Formula & Space group & Functional & Calculated electronic band gap [eV] \\
\hline
CuPtNb6 & Pm-3 & PBEsol & 0.00 \\